Within HSE06 on r²SCAN geometries, an O atom (neighbours Ga at 1.82 Å (which has 3 O), Zn at 1.96 Å (4 O), In at 2.06 Å (4 O); 2.75 Å from the defect) at an O vacancy holding one H (charge 0; as H on metal; the missing O was bonded to 2 In and 1 Ga; nearest metals Ga at 1.8 Å, In at 2.2 Å, In at 2.4 Å, Ga at 3.3 Å and Zn at 3.3 Å) in low-density a-InGaZnO4 (ρ = 4.75 g/cm³) (remark: not checked against measurements; a learned potential made the glass; it may ionize in a larger cell; this form is never the stable one in HSE06) is found to have a ¹⁷O Fermi contact term of -71.1 MHz, a smallest-magnitude ¹⁷O A-tensor principal component of -64.8 MHz, a principal ¹⁷O HFCC (middle in magnitude) of -65.0 MHz and a principal ¹⁷O HFCC (largest in magnitude) of -83.5 MHz.